Q: What does r2SCAN meta-GGA give for HfNi (space group Pnma)?
A: The shear modulus is 41 GPa and the Young's modulus is 114 GPa.